PBE+D2 predicts that ordered Si0.5Ge0.5 (Pm, monoclinic) (remark: doubtful: it includes the strain energy of another functional's geometry) has an enthalpy of formation of 0.03 eV/atom.
GGA-PBE predicts that ordered W0.5Mo0.5N (Pmma, orthorhombic) (-1.2% biaxial strain in the (010) plane) has a calculated band-gap energy of 0.00 eV.
GGA-PBEsol gives PbGe5 (P21, monoclinic) (-1% biaxial strain in the (001) plane) a V/N of 22.3 Å3/atom.
vdW-DF-C09 gives tantalum ditelluride (P63/mmc, hexagonal) (remark: without LO-TO splitting) a highest-frequency Γ mode without LO–TO splitting of 217 cm^-1.
GGA-PBE gives NaAgGa2S4 (C2/m) (at 1 GPa) a V/N of 18.6 Å3/atom.
PW91 predicts that ordered CdS0.5Se0.5 (C2/m, monoclinic) has an enthalpy of formation of -0.59 eV/atom.
GGA-PBEsol gives ordered In0.5Al0.5P (P-4m2, tetragonal) (-3% uniaxial strain along [001], other dimensions held) an average nearest-neighbor distance of 2.396 Å, a shortest P–neighbor distance in the first coordination shell of 2.361 Å and a longest center-to-vertex distance in the P coordination polyhedron of 2.503 Å.
GGA-PBEsol predicts that YGa2N3 (Cmcm) (remark: doubtful: it includes the strain energy of another functional's geometry) has an enthalpy of formation of -0.62 eV/atom.
r²SCAN predicts that SnSb (P6/mmm) (at 3 GPa) has a softest optical mode frequency at q = 0 (negative if unstable) of 30.42 cm^-1.
GGA-PBEsol predicts that double perovskite barium indium niobate has a softest optical mode frequency at q = 0 (negative if unstable) of -38.71 cm^-1, a mean clamped-ion dielectric constant of 4.926, a long-wavelength refractive index n∞ averaged over polarisation directions of 2.219 and a linear birefringence (e-ray index minus o-ray index) of 0.000.
GGA-PBE gives Si2GeO6 (C222, orthorhombic) (-2.4% biaxial strain in the (001) plane) a mean in-plane normal stress in the tension-positive convention of -2.830 GPa.
SevenNet-0 (machine-learned potential) predicts that NbRuPb2O6 (P4/mmm, tetragonal) has a softest optical mode frequency at q = 0 (negative if unstable) of -118.2 cm^-1.
GGA-PBEsol gives NbSiC2 (P3m1) (+1% uniaxial strain along [11-20]) a calculated band-gap energy of 0.00 eV.
GGA-PBE gives a two-dimensional crystal of hafnium diselenide a softest optical mode frequency at q = 0 (negative if unstable) of 89.96 cm^-1.
GGA-PBE gives Co2TaZr2Si3 (Cmc21, orthorhombic) a near-Fermi-level density of states (DOS, window half-width ≈ 0.4 eV) of 0.644 states/eV per atom.
GGA-PBEsol gives Fe2Th (Fd-3m, cubic) a bulk elastic modulus of 117 GPa.